Computed values

PBEsol predicts that the (010) ordered Mg0.25Zn0.75O surface (P2_1/m, no. 11) (thickness t = 6.0 Å) (remark: doubtful: the cell isn't fully relaxed) has an ionization potential of 5.1 eV.

r2SCAN predicts that the (010) Bi2Ba2O2Te3 surface (C2/m, no. 12) (thickness t = 4.3 Å) has an ionization potential of 4.9 eV.

rev-vdW-DF2 predicts that Rh3ScSi7 (R-3c, no. 167) has a density of states within about 0.4 eV of the Fermi level of 0.224 states/eV per atom.

PBEsol predicts that In substituting for Ga (site 1 of 2) in HfTiFe2Ir2Ga2 (P-4m2) (1 in 8) has a density of states within about 0.4 eV of the Fermi level of 0.347 states/eV per atom.

r2SCAN+SOC gives a neutral Al-on-Mg antisite in AlCuPtY3Mg3 (P3, no. 143) (27 atoms per supercell, pure elements as reference) (remark: doubtful: it includes the strain energy of another functional's geometry) a formation energy of -0.7 eV.

r2SCAN+SOC gives the (010) Pt5Rh6Ta surface (Cmmm, no. 65) (thickness t = 11.6 Å) (remark: doubtful: it includes the strain energy of another functional's geometry) a surface energy of 2.2 J/m².

GAM predicts that Sr on the Lu site in M'-TaLuO4 (on 1 of 4 sublattice sites) (remark: doubtful: it includes the strain energy of another functional's geometry) has a substitution energy of 3.6 eV.

PBEsol gives P on the O site in ordered Mg0.75Zn0.25O (P-43m, no. 215) (on 1 of 16 sublattice sites) a net spin moment of the cell of 0.999 μB and a largest spin moment on one atom of 0.305 μB.

HSE06 gives the (100) surface of Ca2Pd2Ga (C2/c) (14.3 Å film) (remark: doubtful: it includes the strain energy of another functional's geometry) a surface energy of 0.9 J/m².

PBEsol gives La4Bi2AsTe (P2/m) a volume of 33 Å³ per atom.

PBEsol predicts that ordered Mg0.5Zn0.5O (P4/nmm, no. 129) has a formation energy of -2.1 eV per atom.

PBEsol gives Ag on the In site in InCa5 (P4/mmm, no. 123) (on 1 of 4 sublattice sites) a substitution energy of 0.5 eV.

r2SCAN predicts that Mo2W3Nb (P4/mmm, no. 123) has a volume of 16 Å³ per atom.

SevenNet-l3i5 (machine-learned potential) gives Ni3RhSi2 (Pmc2_1, no. 26) a bulk modulus of 191 GPa.

r2SCAN+D3(BJ)-ATM predicts that a sheet of Al3B5N5P3 (Cm) (1 layer) (remark: doubtful) has an electron affinity of 3.9 eV.

PET-OMat-S (machine-learned potential) gives the (11-20) PdCo2La6 surface (P-31m, no. 162) (thickness t = 13.9 Å) a surface energy of 0.6 J/m².